First-principles data

With ωB97M-V without VV10//ωB97X-D3(BJ), we obtain for gaseous Zr(tBu)(OMe)3 (name: (tert-butyl)trimethoxozirconium) (remark: not checked against measurements) a static isotropic electronic polarizability α_iso of 22.3 Å³.
Calculations on gaseous VEt4 (name: tetraethylvanadium) with ωB97M-V without VV10//ωB97X-D3(BJ) (remark: not checked against measurements) yield a static isotropic electronic polarizability α_iso of 22.0 Å³.